Calculated properties

Within ωB97M-V//ωB97X-D3(BJ), the gas-phase dissociative ionization e⁻ + SiMe3(NEt2) → SiMe2(NEt2)⁺ + CH3 + 2 e⁻ (remark: not checked against measurements) is found to have a 0 K thermochemical threshold energy of 9.14 eV.

Within HSE06 on r2SCAN geometries, an O atom (bonded to 1 In, 1 Ga and 2 Zn; 2.10 Å from the defect) at an O vacancy holding one H (charge +1; as H on metal; the missing O was bonded to 3 Ga and 1 Zn; nearest metals Ga at 2.1 Å, Zn at 2.2 Å, Ga at 2.4 Å, Ga at 2.5 Å and Ga at 3.1 Å) in a-InGaZnO4 (low density, 5.53 g/cc) (remark: such values missed their lab check; a learned potential made the glass; the structure isn't a minimum in HSE06) is found to have a nuclear quadrupole coupling constant C_Q of ¹⁷O of -2.08 MHz.

the reaction WO2(CH3)Cl* → WO2Cl* + CH3* on W(110) was studied in harmonic transition-state theory on r2SCAN+rVV10//rev-vdW-DF2 (remark: the same calculation in rev-vdW-DF2 missed its lab check on barriers; an earlier saddle may be higher; the saddle is mainly another motion than the bond's breaking), where its log10 k_fwd (s⁻¹) at 200 °C equals 7.5, its log10 k_fwd (s⁻¹) at 300 °C equals 8.3, its log10 k_fwd (s⁻¹) at 400 °C equals 8.8 and its log10 of the reverse rate coefficient in s⁻¹ per surface site at 300 °C, for unit coverages of the reacting species equals 2.5.

the electron-induced loss of a singly charged chlorine cation from gas-phase HfCl3(NH3) leaving neutral HfCl2(NH3) and 2 free electrons was studied in CCSD(T)//ωB97X-D3(BJ) (remark: not checked against measurements), where its 0 K thermochemical threshold energy equals 18.23 eV.

the gas-phase reaction TiCl3(hfac) → TiCl3 + hfac (hfac: hexafluoroacetylacetonato) was studied in a collision-limit estimate on CCSD(T)//PBE0-D3(BJ) (remark: not checked against measurements), where its upper limit of log10 k∞ (k∞ in s⁻¹) at 200 °C equals -20.4, its upper limit of log10 k∞ (k∞ in s⁻¹) at 300 °C equals -13.2 and its upper limit of log10 k∞ (k∞ in s⁻¹) at 400 °C equals -8.2.

Ir(211) with adsorbed O2 was studied in rev-vdW-DF2, where its shortest O-Ir distance (adsorbate O, surface Ir) equals 1.93 Å and its d_O–O of the adsorbed species equals 1.44 Å.

An O atom (bonded to 1 In and 3 Zn; 2.84 Å from the defect) at interstitial H (charge +1; as a hydroxyl; nearest metals Zn at 2.3 Å, Zn at 2.4 Å, Zn at 2.4 Å, Zn at 2.5 Å and Zn at 2.9 Å) in a-InZnO (In:Zn = 1:5) was studied in LAK on r2SCAN geometries (remark: such values missed their lab check; a learned potential made the glass; includes a lasting rearrangement of the glass), where its nuclear quadrupole coupling constant C_Q of ¹⁷O equals 2.17 MHz.

β-Ga2O3 (C2/m) with W on 1.67% of the Ga sites (6.3×10²⁰ cm⁻³) (periodic array of neutral dopants, site beside 6 O, at the undoped r2SCAN lattice, site symmetry m, no spin-orbit coupling) was studied in r2SCAN (remark: not checked against measurements; dopant states pin the Fermi level, so the carrier count is an estimate), where its mean energy of the minority-spin W d level in the conduction band (above the valence band edge) equals 5.71 eV, its bottom of the minority-spin W d level in the conduction band (above the valence band edge) equals 5.36 eV, its top of the minority-spin W d level in the conduction band (above the valence band edge) equals 6.07 eV, its occupancy of the minority-spin W d level in the conduction band equals 0.0 % and its share on W of the minority-spin W d level in the conduction band equals 52 %.

Within binary-encounter-Bethe (BEB) theory on Hartree-Fock orbitals with an ωB97M-V threshold, gaseous Mg(iPr-amd) (name: (N,N'-diisopropylacetamidinato)magnesium) (remark: not checked against measurements) is found to have an electron-impact TICS at 50 eV of 25.8 Å², an electron-impact TICS at 70 eV of 27.1 Å², an electron-impact TICS at 100 eV of 26.2 Å², an electron-impact TICS at 200 eV of 20.6 Å², an electron-impact TICS at 500 eV of 12.0 Å² and an electron-impact TICS at 1000 eV of 7.25 Å².

One He atom in a-HfO2 (lowest-energy solute site in one amorphous cell, centred 2.13 Å from the nearest atom of the solute-free host, minimum solute–host separation r(He–O) = 2.24 Å) was studied in rev-vdW-DF2 on r2SCAN+rVV10 geometries (remark: not checked against measurements; a learned potential made the glass), where its dissolution energy (referenced to the free gas, negative if favorable) equals 0.69 eV.

a polar o-phase (Pca21) ZrO2 (111) film with 5 layers of metal ions and vacuum on both sides (polar axis [001], H2O-covered surfaces (1 H2O/46 Å² each)) was studied in r2SCAN+rVV10 (remark: not checked against measurements), where its E_rel of the parent crystal (reference: bulk monoclinic P21/c) equals 34.8 meV per cation.

the gas-phase dissociative ionization e⁻ + SnH2Cl → SnH2 + Cl⁺ + 2 e⁻ was studied in PBE0-D3(BJ)//ωB97X-D3(BJ) (remark: not checked against measurements), where its 0 K thermochemical threshold energy equals 15.90 eV.

the enol of 2,4-pentanedione on the clean rhodium (111) surface (not dissociated, surface concentration 1.01E14 cm-2) was studied in rev-vdW-DF2, where its shortest adsorbate–surface C–Rh distance equals 2.14 Å.

Within r2SCAN+rVV10, the reaction 1/2 Br2(g) → Br(surface) on initially bare NiSi(010), in the setting Pnma, whose b is the shortest axis, after adsorbing 7.1 Br per nm² (1.13 nm² cell) (remark: not checked against measurements; a rebuilt layer, which a real surface needn't reach; the starting surface has a lower form) is found to have a mean energy of reaction for building up this coverage from zero of -1.91 eV and an avg. reaction energy, initial coverage 3.5 nm⁻², final coverage as stated of -1.71 eV.

a silicon dangling bond back-bonded to three carbon atoms near the interface of Al2O3 with the (0001) face of 4H-SiC (0.8 Å into the 4H-SiC from interface 1, the Si face, (0001), of 4H-SiC against Al2O3, total charge 0, reaction: Si• + HF → Si-F + H) was studied in HISS + transition-state theory with a kT/h prefactor (remark: one path at one site in one model; a route with other bond changes is lower; not checked against measurements), where its log10 of the zero-point-energy-corrected forward reaction frequency in Hz (s⁻¹) at 125 °C equals 0.7, its log10 of the zero-point-energy-corrected forward reaction frequency in Hz (s⁻¹) at 400 °C equals 5.9, its log10 of the ZPE-corrected reverse rate constant in s⁻¹ at 125 °C equals 2.2 and its log10 of the ZPE-corrected reverse rate constant in s⁻¹ at 400 °C equals 6.8.

a bilayer of H-WSTe (Te-W-S from the bottom) on WSe2 in AbA CaC stacking (sites lettered from the bottom, anions in capitals, strained to a common lattice) was studied in optB86b-vdW (remark: not checked against measurements), where its VBM energy with the top-side vacuum level set to zero equals -5.958 eV and its conduction band minimum relative to the top vacuum level equals -5.028 eV.

Within LAK + Boltzmann transport with a constant mean free path, hexagonal LuPdIn [P-62m] (r2SCAN-optimized geometry) (remark: the same calculation in r2SCAN missed its lab check; the mean Hall coefficient's sign depends on the scattering that is assumed; so anisotropic that a polycrystal's value can lie far from the mean) is found to have an ordinary low-field Hall coefficient RH for B ∥ a at 295 K (negative for electrons) of 0.524 ×10⁻¹⁰ m³/C, a weak-field ordinary Hall constant at 295 K for a c-axis field (positive if hole-like) of -2.95 ×10⁻¹⁰ m³/C and an orientationally averaged weak-field ordinary Hall coefficient at 295 K of -0.635 ×10⁻¹⁰ m³/C.

Within r2SCAN+rVV10, a single Ir adatom on one layer of pseudomorphic Ir on Cu(111) (remark: not checked against measurements; the adatom is partly embedded, or the surface buckles under it; the added element's arrangement is assumed) is found to have an Ea for hopping along the fast-diffusion direction of 0.261 eV and an exchange-mechanism migration barrier of the adatom at the surface of 0.696 eV.

a pair of neutral Mg and Ge atoms in vacuum (lowest electronic state found, relative to the separated-atom limit) was studied in scalar-relativistic MP2 (remark: not checked against measurements), where its interaction energy at a separation of 1.1 Å equals 42.02 eV, its interaction energy at a separation of 1.2 Å equals 29.05 eV, its interaction energy at a separation of 1.3 Å equals 20.56 eV, its interaction energy at a separation of 1.4 Å equals 14.73 eV, its interaction energy at a separation of 1.5 Å equals 10.53 eV and its interaction energy at a separation of 1.6 Å equals 7.260 eV.

Isopropoxodimethylaluminium adsorbed on a full inhibitor layer of acetylacetone (enol) (bound by Hacac + OH* → C5H7O2* + H2O; 3.6 per nm²), less one molecule per cell, on amorphous Al2O3 with 7.2 OH per nm² (1.11 nm² cell) was studied in transition-state theory on ωB97M-V//r2SCAN+rVV10 (remark: not checked against measurements; a better pose may have been missed; one patch of a glass that a learned potential made; the slab has a lower form; with estimated vibrations), where its Arrhenius activation energy Ea,des for desorption of the intact molecule, T = 250 °C equals 1.42 eV, its log10 of the rate constant for non-dissociative desorption in s⁻¹ at 150 °C equals 3.6, its log10 of the rate constant for non-dissociative desorption in s⁻¹ at 250 °C equals 6.9 and its log10 of the rate constant for non-dissociative desorption in s⁻¹ at 350 °C equals 9.1.

the gas-phase dissociation Si3H8 → SiH(SiH3)2 + H was studied in ωB97M-V//ωB97X-D3(BJ) (remark: not checked against measurements), where its bond dissociation energy at 0 K equals 3.68 eV.

Within optB88-vdW//rev-vdW-DF2, SiH2Cl* ⟶ SiH2* + Cl* at the Si-terminated (011) facet of PtSi (lattice constants b < a < c) (remark: not checked against measurements) is found to have an energy change of the surface reaction, each species adsorbed on its own of -0.27 eV.

Within rev-vdW-DF2, cubic Cu9Al4 [P-43m] is found to have a cell volume per atom of 13 Å³/atom.

Within r2SCAN+rVV10 with HSE06 band edges, Ru on Al's site in AlSb [F-43m] (remark: unreliable, as a larger cell changes the relaxation energy greatly) is found to have a mean phonon energy ħω for electron capture at q = +1 of 25 meV.

Within PBE0-D3(BJ)//ωB97X-D3(BJ), the gas-phase ion-pair formation e⁻ + nBuOH → nBu⁺ (rearranged) + OH⁻ + e⁻ (parent molecule: 1-butanol) (remark: not checked against measurements) is found to have a 0 K thermochemical threshold energy of 9.31 eV.

Within PBEsol, the band of the antisymmetric deformation of CH3 bonded to Si (2 modes per cell) at the reacting site after the step SiH3CH3(g) → SiH2CH3* + H* (at the two atoms of one dimer (bare Si and bare Si)) on clean Si(001)-(2×1) surface (cell area 2.4 nm²) (remark: the product may have lower forms) is found to have an ω_harm (intensity-weighted mean) of 1374 cm^-1.

the gas-phase ligand exchange Mo(CH2CHCH2)Cp(CO)2 + AlH3 → MoH(CH2CHCH2)(CO)2 + AlH2Cp was studied in PW6B95-D3(BJ)//ωB97X-D3(BJ) (remark: not checked against measurements), where its enthalpy of the singlet transition state for step 1 of 2 relative to the separated reactants at 298 K equals 41.5 kJ mol⁻¹.

Within r2SCAN, the 19 non-hydroxyl O atoms (those within 4 Å of the defect) at an O vacancy holding two H (charge +2; as one H on metal and a hydroxyl; the missing O was bonded to 3 In and 1 Zn; nearest metals Zn at 2.1 Å, In at 2.1 Å, In at 2.2 Å, In at 2.7 Å and Zn at 2.8 Å) in a-InZnO (In:Zn = 1:3) (remark: not checked against measurements; a learned potential made the glass; without the cell's charged background, about 0.2 eV higher per unit of positive charge) is found to have a mean initial-state O 1s core-level shift (CLS) in binding energy vs. the same atoms without the defect of 0.09 eV.

The reaction O-SiHCl2* + H2O → O-SiHCl(OH)* + HCl (co-reactant's ligand exchange; following O-H* + SiHCl3 → O-SiHCl2* + HCl; the grafted Si is bonded to one O of the surface) on amorphous SiO2 with 4.1 OH/nm² (1.45 nm² surface cell) was studied in HSE06-D3(BJ)//r2SCAN+rVV10 (remark: r2SCAN+rVV10 missed its lab check on barriers; one patch of a glass that a learned potential made), where its activation energy from the adsorbed state equals 0.60 eV, its transition state energy with respect to the isolated reactants equals 0.06 eV, its activation energy of the reverse reaction starting from the adsorbed products equals 0.64 eV and its effective energy barrier including the desorption step (largest climb from any state to any later state) equals 0.60 eV.

the coincidence interface of Cu(111) with W(110) (coincidence lattice with 10:8 surface cells, θ = 5.3°, ε(W) = -0.3%, -2.3%) was studied in RPBE (remark: not checked against measurements; an idealized interface), where its work of cleaving inside the Cu, leaving its interfacial layer attached equals 2.26 J m⁻².

Within r2SCAN, interstitial molecular N2 in amorphous In-Ga-Zn-O with In:Ga:Zn of 1:4:1 (q = 0, uncoordinated N2 molecule, no metal bonded to either N) (remark: a learned potential made the glass) is found to have a d(N–N) of 1.097 Å, a harmonic frequency of the defect's highest localized mode with the host clamped of 2349 cm^-1 and an average net Bader charge on that N of -0.07 e.

Within rev-vdW-DF2, an R-type H-MoTe2 homobilayer with AbA BcB registry (registry given bottom first, anions in caps, symmetric dual-gate FET doping, electronic T = 300 K, frozen ions, top-minus-bottom vacuum offset with both sides extrapolated to the slab center (halfway between the outermost atoms)) (remark: the same calculation in r2SCAN+rVV10 missed its lab check) is found to have an electrostatic potential difference across the stack at an electron concentration of 3×10¹³ cm⁻² of -28.5 mV.